First-principles data

According to ωB97X-D3(BJ), gaseous OsI⁻ (quintet, anion of: osmium monoiodide) has a Os-I distance of 2.665 Å.
According to ωB97X-D3(BJ), gaseous OsI2⁺ (sextet, cation of: osmium diiodide) has a Os-I distance (center to ligand) of 2.476 Å and a I-Os-I angle of 139 degrees.